Simulation summary

formula, space group, theory, result
VWB4, Pmmm, r²SCAN, density 9.296 g/cm³; mean distance to the nearest neighbour 1.930 Å; mean distance from V to its 12 nearest neighbours 2.334 Å; mean distance from W to its 12 nearest neighbours 2.357 Å
Sb3AsTe3, Pm, rev-vdW-DF2, density 6.371 g/cm³; mean distance to the nearest neighbour 2.928 Å; lattice constant a 7.355 Å; lattice constant b 4.271 Å; lattice constant c 13.89 Å; β of the conventional cell 100.5 °
Ba3SrRh4Co4Sn8, I4mm, r²SCAN, density 7.898 g/cm³; mean distance to the nearest neighbour 2.788 Å; lattice constant a 6.464 Å; lattice constant c 21.10 Å; mean distance from Ba to its 18 nearest neighbours 3.548 Å; mean distance from Sr to its 18 nearest neighbours 3.522 Å
Bi3SbS2Se2Te2, Pm, HSE06+D3, density 6.843 g/cm³; mean distance to the nearest neighbour 2.824 Å; lattice constant a 7.166 Å; lattice constant b 4.141 Å; lattice constant c 10.24 Å; β of the conventional cell 101.7 °
CdPbHg6Se8, Pm, r²SCAN, density 7.279 g/cm³; mean distance to the nearest neighbour 2.691 Å; lattice constant a 7.249 Å; lattice constant b 8.839 Å; lattice constant c 7.672 Å; β of the conventional cell 90.44 °
Zn3Cd5S8, Pm, HSE, density 4.519 g/cm³; mean distance to the nearest neighbour 2.428 Å; lattice constant a 7.026 Å; lattice constant b 4.021 Å; lattice constant c 13.42 Å; β of the conventional cell 100.4 °
MnFeAu8Zn6, I4/mmm, r²SCAN, density 13.71 g/cm³; mean distance to the nearest neighbour 2.729 Å; lattice constant a 4.361 Å; lattice constant c 26.48 Å; mean distance from Mn to its 8 nearest neighbours 2.749 Å; mean distance from Fe to its 8 nearest neighbours 2.749 Å
In2SnSiO6, P31m, HSE, density 5.099 g/cm³; mean distance to the nearest neighbour 1.877 Å; lattice constant a 5.343 Å; lattice constant c 6.223 Å; mean distance from Si to its 3 nearest neighbours 1.635 Å; mean distance from Sn to its 3 nearest neighbours 2.002 Å